First-principles data

formula; symmetry; functional; lightness (L*); a* coordinate in CIELAB color space; b* (CIELAB color); C* value in CIELAB color space
Ga₂RhBa₂; C2/m, #12; r2SCAN; 77; 2; 2; 3